{"compound": "fourth transition state in the aqueous cleavage of the W-N bond of WO2(OH)-NHWO2OH (a cluster model of the oxidised surface of a nitride of W) by HO2⁻ (keeping its O-O bond)", "system": "3 further explicit waters, etchant at 1 mol/L, a path on which the metal first binds the new group; at this point: W-N breaks", "method": "ωB97M-V/SMD//B3LYP-D4", "W-N Wiberg bond order (bond to the leaving group)": 0.06, "intrinsic atomic orbital charge on the central W [e]": 2.08, "intrinsic atomic orbital charge on the leaving N [e]": -0.97}
{"compound": "intermediate in the aqueous cleavage of the W-N bond of WO2(OH)-NHWO2OH (a cluster model of the oxidised surface of a nitride of W) by HF with H3O⁺", "system": "3 further explicit waters, etchant at 1 mol/L, its parts already together, a path on which the metal first binds the new group; at this point: with the bond whole and a new group other than water on the metal", "method": "ωB97M-V/SMD//B3LYP-D4", "W-N Wiberg bond order (bond to the leaving group)": 0.51, "intrinsic atomic orbital charge on the central W [e]": 2.09, "intrinsic atomic orbital charge on the leaving N [e]": -0.93, "W-F Wiberg bond order (new bond)": 0.63}